Computed values

Q: What does HSE06 on r2SCAN+rVV10 geometries give for wurtzite AlN with Mg on 4.17% of the cation sites and Ti on 4.17% of the cation sites (stress-free, one quasi-random Al44Mg2Ti2N48 cell, uniform polarization reversal through the layered hexagonal structure)?
A: The computed bandgap energy (at the transition state) is 3.08 eV.

Task: estimate the optB88-vdW//r2SCAN+rVV10 result for the reaction MoO2Cl2 → MoO2Cl* + Cl* at a full inhibitor layer of (dimethylamino)trimethylsilane (bound by SiMe3(NMe2) → SiC5H14N* + ½ H2; 1.8 per nm²), less one molecule per cell, on bare Pt(111) slab (1.67 nm² supercell) (remark: not checked against measurements).
Answer: energy change of reaction from isolated reactants to adsorbed products -1.79 eV

Task: estimate the PBEsol ΔSCF on r2SCAN+rVV10 geometries result for a C atom (in CH3Al; bonded to 3 H and Al) of the adsorbed product of the step O-H* + O-AlMe2* → (O)2AlMe* + CH4 (earlier: AlMe3 monomer binds at O-H and loses Me as CH4) on hydroxylated α-Al2O3(0001), with 15.3 bridging OH per nm² (coverage 0.73 per nm²) (remark: its lab check passed, but had no case like this; the product may have lower forms).
Answer: C 1s binding energy (referenced to the vacuum level of the adsorbate-free surface, calibrated to one measured line) 288.20 eV

Task: estimate the PBE0-D3(BJ) result for the gas-phase reaction [BHMe2]2 → 2 BHMe2 (remark: not checked against measurements).
Answer: ΔH$_{diss}$ at 298 K 115.9 kJ mol⁻¹ and entropy change of the reaction at 298 K and 1 bar 205 J/(mol K)

Task: estimate the r2SCAN ΔSCF on r2SCAN+rVV10 geometries result for a surface O atom (bonded to 3 Zr, and to Si of the adsorbate; 0.7 Å below the adsorbate-free surface's top heavy atom) beside reacted SiH2Cl2 (split into SiH2 (on O) and 2 × Cl (on Zr)) on hydroxylated monoclinic ZrO2(-111), with 4.5 bridging OH per nm² (coverage 0.75 per nm²) (remark: its lab check passed, but had no case like this; other products may be lower).
Answer: O 1s binding energy (referenced to the vacuum level of the adsorbate-free surface, calibrated to one measured line) 535.69 eV, O 1s binding energy shift relative to the substrate peak 1.02 eV, initial-state component of the O 1s binding energy shift with respect to the substrate line 0.48 eV and ΔBE_final(O 1s) vs. substrate peak 0.54 eV

Task: estimate the DD-RSH-CAM result for cerium at the titanium position in anatase (titanium(IV) oxide) (remark: a further charge may be stable; not checked against measurements).
Answer: lower end of the stable charge-state range 0.00 e

Q: What does scalar-relativistic r2SCAN give for an isolated pair of neutral Si and Sc atoms (lowest electronic state found, the interaction energy over the bare nuclei's repulsion) (remark: not checked against measurements)?
A: The ratio of the interatomic potential to the unscreened nuclear Coulomb repulsion at 0.15 Å is 0.366, the ratio of the interatomic potential to the unscreened nuclear Coulomb repulsion at 0.2 Å is 0.279, the ratio of the interatomic potential to the unscreened nuclear Coulomb repulsion at 0.25 Å is 0.221, the ratio of the interatomic potential to the unscreened nuclear Coulomb repulsion at 0.3 Å is 0.182, the ratio of the interatomic potential to the unscreened nuclear Coulomb repulsion at 0.35 Å is 0.148 and the ratio of the interatomic potential to the unscreened nuclear Coulomb repulsion at 0.4 Å is 0.119.

Task: estimate the ωB97X-D3(BJ) result for gaseous MoCl5(NMe3) (name: pentachloro(trimethylamine)molybdenum).
Answer: q$_{Hirshfeld}$(Mo) 0.66 e, minimum Hirshfeld charge on a single Cl atom -0.22 e, Hirshfeld charge of the most positive chlorine atom -0.13 e, Hirshfeld charge on the trimethylamine ligand 0.17 e, spin population (Hirshfeld) of the molybdenum atom 0.80 and minimum Hirshfeld spin population on any Cl atom -0.01

Task: estimate the HSE06 (partly with r2SCAN force constants) + T-matrix and Boltzmann transport result for zirconium at the silicon position in 3C-carborundum (neutral charge state, defect density 1×10²⁰ cm⁻³) (remark: the same calculation in r2SCAN missed its lab check; may not be converged in the phonon mesh; from a small supercell, whose images affect the defect strongly).
Answer: κ$_{lat}$(200 K) 283 W/(m K), κ$_{lat}$(400 K) 172 W/(m K) and κ$_{lat}$(600 K) 125 W/(m K)

Q: What does LAK + Boltzmann transport with a constant mean free path give for cubic RhSn (P2$_{1}$3, #198) (at the r2SCAN equilibrium geometry) (remark: the same calculation in r2SCAN missed its lab check; the mean Hall coefficient's sign depends on the scattering that is assumed)?
A: The ordinary R$_{H}$ (295 K, B → 0) is 22.9 ×10⁻¹⁰ m³/C.

Q: What does ωB97X-D3(BJ) give for gaseous FeI3⁺ (quintet, rearranged, cation of: iron triiodide)?
A: The closest Fe-I distance is 2.396 Å.

Task: estimate the r2SCAN+rVV10 on rev-vdW-DF2 geometries result for an ordered monolayer of the phosphonic acid C7H9O3P (R-PO(OH)2 → RPO3H* + H*, R = benzyl, H* on a surface anion) on unmodified Cu$_{2}$O (111) surface (3.23 molecules/nm², 1 per cell) (remark: this kind of calculation missed its lab check; such changes were mostly too negative; a non-stoichiometric surface may be more stable; includes a rearrangement of the surface).
Answer: coating-induced work function change Δφ from the vacuum level shift under flat-band conditions -1.02 eV

Q: What does ωB97X-D3(BJ) give for the product complex of the gas-phase abstraction MoOCl3 + CH3 → MoOCl2 + CH3Cl (triplet)?
A: The distance between the Mo and Cl atoms whose bond is broken in the reaction is 2.59 Å, the MBO(Mo–Cl) for the bond broken during the reaction is 0.39, the separation of the carbon and chlorine atoms between which the reaction forms a bond is 1.79 Å and the bond order (Mayer) of the C–Cl bond formed on going from reactants to products is 0.90.

Q: What does ωB97M-V//ωB97X-D3(BJ) give for gaseous MoMeCl3 (name: trichloro(methyl)molybdenum) (remark: the singlet is spin-contaminated, so the true gap is probably about twice this)?
A: The E$_{el}$(S = 0) − E$_{el}$(S = 1) is 0.35 eV.

Q: What does PBE0-D3(BJ)//ωB97X-D3(BJ) give for electron-impact dissociative attachment of RuOF3 gas forming RuF3 and O⁻ (remark: not checked against measurements)?
A: The 0 K thermochemical threshold energy is 2.45 eV.

Q: What does rev-vdW-DF2 give for the reaction SiCl3N(CH3)2* → SiCl2N(CH3)2* + Cl* on Si-terminated ZrSi2(021) (axes c < a < b) (remark: not checked against measurements)?
A: The surface reaction energy ΔE, each adsorbate in its own cell is -1.41 eV.

Q: What does B2GP-PLYP-D3(BJ)//ωB97X-D3(BJ) give for F⁻ formation via the gas-phase ion-pair process ScF + e → F⁻ + Sc⁺ + e (remark: not checked against measurements)?
A: The 0 K thermochemical threshold energy is 9.24 eV.

Q: What does LDA give for monoclinic Hf$_{0.5}$Zr$_{0.5}$O$_{2}$ (P21/c) alloyed with Si at 6.25% of the metal sites (lattice-matched to the polar phase's (111) plane under +2% biaxial strain, own minimum-energy orientation, cation disorder from a single Hf$_{15}$Zr$_{15}$Si$_{2}$O$_{64}$ SQS) (remark: not checked against measurements)?
A: The shortest lattice parameter of the pseudocubic cell is 4.903 Å, the middle pseudocubic lattice parameter is 5.088 Å and the long-axis lattice parameter of the pseudocubic cell is 5.223 Å.

Task: estimate the LDA result for single-layer NbOI$_{2}$ with the NbOI$_{2}$ structure (biaxial strain ε = -4%, zero polar displacement, lattice fixed to that of the polar phase) (remark: not checked against measurements; it has no polar well).
Answer: total energy with respect to the polar structure 0.0 meV per 8-atom cell

Q: What does r2SCAN+rVV10 give for Pca2₁ HfO$_{2}$ with 6.25% Ce on the cation sites ((001) film, -3% biaxial strain, one Hf$_{30}$Ce$_{2}$O$_{64}$ SQS) (remark: not checked against measurements)?
A: The lattice parameter a is 5.094 Å, the b-axis length is 4.895 Å and the unit-cell parameter c is 5.182 Å.

Q: What does r2SCAN-D4/SMD//B3LYP-D4 give for the aqueous cleavage of the Hf-O bond of HfF3-OSi(OH)3 (a cluster model of a silicate of Hf) by acid hydrolysis with H3O⁺ (3 more waters included explicitly, 1 mol dm⁻³ etchant, proceeds by hydrolysis) (remark: this method missed its lab check; the metal has fewer neighbors than in many solids, so may react far more easily than its film; the metal may hold too few waters; ωB97M-V's barriers on metals are below measured ones; forms with a further bridge, which can be much lower, were left out)?
A: The overall free-energy barrier ΔG‡ (25 °C, largest climb from the reactants or any earlier minimum) is 31.8 kJ mol⁻¹ and the decadic logarithm of the Eyring–Polanyi rate per bond in s⁻¹ at 25 °C with etchant at 1 mol dm⁻³ is 7.2.

Q: What does r2SCAN+rVV10 give for polar orthorhombic (Pca21) HfO2 with Al on 6.25% of the cation sites and Ta on 6.25% of the cation sites ((001) film at 0% biaxial strain, one quasi-random Hf28Al2Ta2O64 cell) (remark: not checked against measurements)?
A: The lattice parameter a is 5.233 Å, the b-axis length is 4.979 Å and the unit-cell parameter c is 5.022 Å.

Q: What does r²SCAN give for silver diffusing interstitially in trigonal ditantalum carbide (P$\bar{3}$m1, #164)?
A: The Q$_{Bader}$(Ag), lowest-energy state is -1.45 e, the μ(Ag) in the lowest-energy state is 0.0 Bohr magnetons, the defect-induced volume change upon relaxation, lowest-energy state is 24.2 Å³, the shortest Ag-Ta distance in the lowest-energy state is 2.43 Å and the shortest Ag-C distance in the lowest-energy state is 2.55 Å.

Task: estimate the r2SCAN+rVV10 result for the etch step *Hf + *NH2 + HF(g) + HF(g) → *Hf-F + HF(g) + NH3(g) (HF turning NH2 into NH3, with a second HF as the proton's relay) on aminated monoclinic HfO2(001), with 3.8 bridging NH2 and 3.8 bridging OH per nm² (1.06 nm² cell) (remark: not checked against measurements; the surface is metastable, as it has a lower form).
Answer: energy of reaction between the separated reactants and the separated products -0.30 eV and overall reaction energy at the most favorable site found, separated reactants to separated products -1.10 eV

Q: What does HISS + transition-state theory with a kT/h prefactor give for a Si dangling orbital (•Si≡Ge2O) in the near-interface region of HfO$_{2}$/SiO$_{2}$ on (001)-oriented Si$_{0.75}$Ge$_{0.25}$ strained to the Si lattice (0.4 Å into the Si0.75Ge0.25 from interface 4, the lower (001) face of Si0.75Ge0.25 against SiO2, total charge 0, reaction: among the atoms of Si-H + HCl, a step that breaks Si-H, O-H and Hf-Cl and forms Si-Cl and H-H) (remark: one path at one site in one model; a more direct path may be much lower; the products have a lower arrangement; not checked against measurements)?
A: The log10 of the ZPE-corrected reverse rate constant in s⁻¹ at 125 °C is -2.2 and the log10 of the ZPE-corrected reverse rate constant in s⁻¹ at 400 °C is 4.2.

Task: estimate the RPBE//rev-vdW-DF2 result for Rh(CH2CHCH2) adsorbed on Rh(111) precovered with 11.9 O per nm² (1.01 nm² cell) (remark: the same calculation in rev-vdW-DF2 missed its lab check on clean surfaces; the layer rearranges into a higher form than its reference, and a lower one may exist).
Answer: formation energy E$_{f}$ with respect to solid rhodium and gaseous CH$_{4}$ and H$_{2}$ 4.21 eV and adsorption energy difference from the bare surface (positive if weaker) 0.47 eV

Q: What does r2SCAN + defect scattering theory give for chlorine displaced off-center from the aluminum lattice site in Al3V (#139) (Al sublattice 4d, Strukturbericht D0_22) (remark: not checked against measurements; only the initial slope, as a whole at.% may add far less; it's magnetic in only some functionals)?
A: The orientationally averaged specific residual resistivity (dilute limit) is 280 μΩ cm per at.%, the dρ_0,a/dc (c → 0) is 310 μΩ cm per at.% and the c-axis residual resistivity per atomic percent in the dilute limit is 221 μΩ cm per at.%.

Q: What does r2SCAN+rVV10 give for RP Sr$_{4}$Ti$_{3}$O$_{10}$ ((001) film at +3% biaxial strain, space group Aea2, the ideal Ruddlesden-Popper cell's axes a ≤ b) (remark: not checked against measurements; the Ruddlesden-Popper cell can't hold tilts that may lower it; the cell is polar, so this may be a frozen ferroelectric's response)?
A: The P$_{ion}$ (formal charges) is 22.7 μC/cm2.

Q: What does r²SCAN give for a single interstitial K atom in a-Ta$_{2}$N (inserted into the largest voids, then relaxed, average over sites) (remark: a learned potential made the glass)?
A: The Bader partial charge of potassium at rest, not at the saddle point is 0.57 e, the Bader volume of K at its equilibrium site is 13.9 Å³, the local moment on the K atom at its resting site is 0.0 Bohr magnetons and the minimum interatomic distance to K at its resting site is 2.48 Å.

Q: What does rev-vdW-DF2//r2SCAN+rVV10 give for Zr(NEt2)4 adsorbed on α-cristobalite SiO2(101) with 4.9 single silanols per nm² (molecular adsorption, coverage 0.61 nm⁻²) (remark: the same calculation in r2SCAN+rVV10 missed its lab check; at best metastable, as a reacted form is lower in r2SCAN+rVV10)?
A: The adsorption energy (negative if bound) is -0.98 eV.

Q: What does CCSD(T)//ωB97X-D3(BJ) give for the gas-phase dissociative ionization e⁻ + AsH(SiH3) → As(SiH3) + H⁺ + 2 e⁻ (remark: not checked against measurements)?
A: The 0 K thermochemical threshold energy is 16.49 eV.

Task: estimate the scalar-relativistic MP2 result for an isolated F⁰–Ir⁰ atom pair (energy: CM frame, scattering: classical, potential: repulsive part, state: lowest found) (remark: not checked against measurements).
Answer: diffusion cross section at 100 eV 2.99 Å², diffusion cross section at 300 eV 1.87 Å², diffusion cross section at 1000 eV 0.999 Å² and diffusion cross section at 3000 eV 0.496 Å²